crystal; system; theory; remark; result
gaseous HfF(NH3); name: amminefluorohafnium; ωB97M-V//ωB97X-D3(BJ); "not checked against measurements; spin-contaminated"; "vertical ionization energy 5.88 eV; adiabatic ionization energy 5.86 eV"
OH-terminated amorphous Al2O3 (7.2 OH nm⁻²); "reaction O-H* + MoCl5 → O-MoCl4* + HCl at a full inhibitor layer of methanesulfonic acid (bound by MeSO3H + OH* → CH3SO3* + H2O; 3.6 per nm²), less one molecule per cell,, 1.11 nm² cell"; r2SCAN+rVV10; "one patch of a glass that a learned potential made; the slab has a lower form"; "reacting H-Cl distance at the transition state 1.49 Å; reacting Mo-O distance at the transition state 1.87 Å; reacting O-H distance at the transition state 1.28 Å; reacting Mo-Cl distance at the transition state 2.83 Å"
Ir(CO)2⁺ + CO dissociation channel of isolated Ir(CO)3⁺; -; ωB97M-V//ωB97X-D3(BJ); "not checked against measurements; a ground state's spin is unsure"; dissociation energy at 0 K 2.15 eV
aqueous cleavage of the Si-C bond of Si(OH)3-CH2NH2 (a cluster model of a low-k film, as made or after a plasma) by acid hydrolysis with H3O⁺; 3 further explicit waters, etchant at 1 mol/L, an alternative to the lowest path found, associative path; ωB97M-V/C-PCM//B3LYP-D4; this method missed its lab check; Gibbs energy barrier at 25 °C (largest rise from the reactants or any minimum reached first) 167.4 kJ/mol